InGaZnO₄ in P2/m, N_O, Ga and Zn ordered in rows, charge 0, spin 1/2, on the O site with 2 Ga and 2 Zn at a mean 2.03 Å, about Cs symmetry, nucleus: Zn with 1 N at 1.98 Å and 3 O at 1.98 to 2.00 Å, 1.98 Å from the atom with the most spin | r²SCAN on HSE06 geometries (remark: the isotropic part lacks core polarization) | isotropic hyperfine coupling constant of ⁶⁷Zn: -25.4 MHz | axial hyperfine parameter b(⁶⁷Zn) (where A∥ = a + 2b): -1.77 MHz